First-principles data

Compound; Space group; Method; Total magnetic moment per atom [μ_B/atom]
AgMg2GaSe4; I-42m; HSEsol; 0.00